{"compound": "SiO2(101) (α-cristobalite, single SiOH: 4.9 nm⁻²)", "system": "N atom (in a molecule with no bond to the surface; bonded to 2 C and Hf; accepting an H bond from O; one of 4 alike) of intact adsorbed Hf(NEt2)4, surface coverage 0.61 nm⁻²", "method": "r2SCAN ΔSCF on r2SCAN+rVV10 geometries", "remark": "its lab check passed, but had no case like this; at best metastable, as a reacted form is lower", "nitrogen 1s ionisation energy referred to the adsorbate-free surface's vacuum level after calibration against a single measured line [eV]": 402.83}
{"compound": "Mo(110) surface with a 1/2 ML (2×1) oxygen overlayer in threefold sites", "system": "N atom (bonded to 2 C and Hf, and to Mo of the surface) of intact adsorbed Hf(NMe2)4, surface coverage 0.89 nm⁻²", "method": "r2SCAN ΔSCF on r2SCAN+rVV10 geometries", "remark": "its lab check passed, but had no case like this; partly dissociated, with a bond stretched by over 18%; at best metastable, as a reacted form is lower", "N 1s core-level binding energy (CLBE, Fermi-level reference, aligned to one measured peak) [eV]": 398.19}
{"compound": "HfO2(-111) (monoclinic, hydroxylated, 2.3 terminal OH nm⁻² + 2.3 bridging OH nm⁻²)", "system": "N atom (in C9H24HfN3O3; bonded to 2 C and Hf) of the adsorbed product of the step O-Hf(NEtMe)3* + O3 → O-Hf(NEtMe)2(NMeCHMe-OOOH)* (earlier: Hf(NEtMe)4 binds at O-H and loses NEtMe as HNEtMe), surface coverage 0.76 nm⁻²", "method": "PBEsol ΔSCF on r2SCAN+rVV10 geometries", "remark": "its lab check passed, but had no case like this; the product may have lower forms", "nitrogen 1s ionisation energy referred to the adsorbate-free surface's vacuum level after calibration against a single measured line [eV]": 402.85}
{"compound": "clean (0001) surface of ruthenium", "system": "N atom (bonded to 2 C and Si, and to Ru of the surface) of intact adsorbed trimethyl(pyrrolidino)silane, surface coverage 0.99 nm⁻²", "method": "r2SCAN ΔSCF on r2SCAN+rVV10 geometries", "remark": "its lab check passed, but had no case like this", "N 1s core-level binding energy (CLBE, Fermi-level reference, aligned to one measured peak) [eV]": 399.06}
{"compound": "β-Si3N4(0001) with 6.0 NH2 and 6.0 NH per nm²", "system": "N atom (in C6H18HfN3; bonded to 2 C and Hf; one of 2 alike) of the adsorbed product of the step N-Hf(NEtMe)3* + NH3 → N-Hf(NH2)(NEtMe)2* + HNEtMe (earlier: Hf(NEtMe)4 binds at N-H and loses NEtMe as HNEtMe), coverage 0.67 per nm²", "method": "HSE06 ΔSCF on r2SCAN+rVV10 geometries", "remark": "its lab check passed, but had no case like this; the product may have lower forms", "nitrogen 1s ionisation energy referred to the adsorbate-free surface's vacuum level after calibration against a single measured line [eV]": 401.11, "EB(N 1s) − EB(substrate N 1s) [eV]": 0.68}
{"compound": "bare Si(100) p(2×2) surface with tilted dimers", "system": "N atom (bonded to 2 C and Si) of intact adsorbed SiH(NMe2)3, surface coverage 0.85 nm⁻²", "method": "HSE06 ΔSCF on r2SCAN+rVV10 geometries", "remark": "its lab check passed, but had no case like this; at best metastable, as a reacted form is lower", "nitrogen 1s ionisation energy referred to the adsorbate-free surface's vacuum level after calibration against a single measured line [eV]": 405.45}
{"compound": "gaseous tris(dimethylamido)indium (In(NMe2)3)", "system": "N atom (bonded to 2 C and In; one of 3 alike), free gas-phase molecule", "method": "PBEsol ΔSCF on r2SCAN+rVV10 geometries", "remark": "its lab check passed, but lacked some of these elements", "N 1s core-electron binding energy (CEBE) relative to vacuum after calibration to a single measured line [eV]": 403.41, "ΔBE(N 1s) vs. gas-phase NH3 (reference N bonded to 3 H) [eV]": -2.11}
{"compound": "TiN(111) with a mixed O/OH termination (O:OH = 2:1) filling all sites of the next N layer", "system": "N atom (in C6H18HfN3; bonded to 2 C and Hf; one of 3 alike) of the adsorbed product of the step O-H* + Hf(NMe2)4 → O-Hf(NMe2)3* + HNMe2, surface coverage 1.08 nm⁻²", "method": "r2SCAN ΔSCF on r2SCAN+rVV10 geometries", "remark": "its lab check passed, but had no case like this; an idealized termination; the product may have lower forms; the hole is probably overscreened in this small cell", "N 1s core-level binding energy (CLBE, Fermi-level reference, aligned to one measured peak) [eV]": 398.71, "EB(N 1s) − EB(substrate N 1s) [eV]": 1.49, "final-state relaxation term in BE(N 1s) − BE(substrate N 1s) [eV]": 2.00}
{"compound": "Si-terminated bare CoSi2(111) surface (outermost trilayer Si-Co-Si)", "system": "N atom (bonded to 2 C and Si, and to Si of the surface; one of 2 alike) of intact adsorbed SiH(NMe2)3, surface coverage 0.91 nm⁻²", "method": "PBEsol ΔSCF on r2SCAN+rVV10 geometries", "remark": "its lab check passed, but had no case like this; at best metastable, as a reacted form is lower; the hole is probably overscreened in this small cell", "N 1s core-level binding energy (CLBE, Fermi-level reference, aligned to one measured peak) [eV]": 400.27}
{"compound": "pristine AlN(10-10)", "system": "surface N atom (bonded to 3 Al, and to Hf of the adsorbate; level with the adsorbate-free surface's top heavy atom) beside the adsorbed product of the step Hf(NMe2)4 → Hf(NMe2)3* + NMe2*, surface coverage 1.08 nm⁻²", "method": "r2SCAN ΔSCF on r2SCAN+rVV10 geometries", "remark": "its lab check passed, but had no case like this; the product may have lower forms", "nitrogen 1s ionisation energy referred to the adsorbate-free surface's vacuum level after calibration against a single measured line [eV]": 400.90, "EB(N 1s) − EB(substrate N 1s) [eV]": -0.21, "initial-state contribution to the substrate-referenced nitrogen 1s binding-energy shift [eV]": -0.08, "final-state relaxation term in BE(N 1s) − BE(substrate N 1s) [eV]": -0.13}
{"compound": "bare GaN(10-10)", "system": "surface N atom (bonded to 3 Ga, and to Si of the adsorbate; 0.2 Å above the adsorbate-free surface's top heavy atom) beside the adsorbed product of the step SiMe3(NMe2) → SiMe3* + NMe2*, coverage 1.01 per nm²", "method": "r2SCAN ΔSCF on r2SCAN+rVV10 geometries", "remark": "its lab check passed, but had no case like this; the product may have lower forms", "nitrogen 1s ionisation energy referred to the adsorbate-free surface's vacuum level after calibration against a single measured line [eV]": 402.15, "EB(N 1s) − EB(substrate N 1s) [eV]": 0.36, "initial-state contribution to the substrate-referenced nitrogen 1s binding-energy shift [eV]": 0.12, "final-state relaxation term in BE(N 1s) − BE(substrate N 1s) [eV]": 0.24}
{"compound": "m-HfO2(010) with TiN(001) top and bottom electrodes and 3.7 additional O atoms per nm²", "system": "N atom (bonded to 1 H at 1.04 Å and 3 Ti at 2.15 to 2.29 Å; bonded to the added H; 2.1 Å into the electrode from the electrode's outer plane) at interstitial H (2.7 Å into the electrode from the electrode's outer plane) in a stack", "method": "r2SCAN ΔSCF", "remark": "atoms' shifts narrowly missed their lab check; one small model of the interface", "N 1s core-electron binding energy (CEBE) from the Fermi level, with one-line calibration to experiment [eV]": 397.75, "N 1s core-level shift relative to the mean binding energy inside the defect-free electrode [eV]": 0.59}
{"compound": "clean (0001)-oriented α-Al2O3 surface", "system": "N atom (in C9H24HfN3; bonded to 2 C and Hf) of the adsorbed product of the step Hf(NEtMe)4 → Hf(NEtMe)3* + NEtMe*, surface coverage 0.73 nm⁻²", "method": "HSE06 ΔSCF on r2SCAN+rVV10 geometries", "remark": "its lab check passed, but had no case like this; the product may have lower forms", "nitrogen 1s ionisation energy referred to the adsorbate-free surface's vacuum level after calibration against a single measured line [eV]": 402.65}
{"compound": "clean (0001) surface of cobalt", "system": "N atom (in C6H15NSi; bonded to 2 C and Si) of reacted SiH3(NiPr2) (split into C6H15NSi (on Co) and 2 × H (on Co)), surface coverage 1.19 nm⁻²", "method": "r2SCAN ΔSCF on r2SCAN+rVV10 geometries", "remark": "its lab check passed, but had no case like this; other products may be lower; the hole is probably overscreened in this small cell", "N 1s core-level binding energy (CLBE, Fermi-level reference, aligned to one measured peak) [eV]": 398.27}
{"compound": "a-InGaZnO4 with OH coverage of 6.9 nm⁻²", "system": "N atom (bonded to 2 C and Sn, and to Ga of the surface; one of 2 alike) of intact adsorbed Sn(NMe2)4, surface coverage 0.86 nm⁻²", "method": "HSE06 ΔSCF on r2SCAN+rVV10 geometries", "remark": "its lab check passed, but had no case like this; one small patch, and a learned potential made the glass; the surface is metastable, as it has a lower form; at best metastable, as a reacted form is lower", "nitrogen 1s ionisation energy referred to the adsorbate-free surface's vacuum level after calibration against a single measured line [eV]": 403.94}
{"compound": "pristine RuAl(110)", "system": "N atom (bonded to H and 2 C, and to Al of the surface) of intact adsorbed pyrrole, surface coverage 1.00 nm⁻²", "method": "r2SCAN ΔSCF on r2SCAN+rVV10 geometries", "remark": "its lab check passed, but had no case like this", "N 1s core-level binding energy (CLBE, Fermi-level reference, aligned to one measured peak) [eV]": 399.62}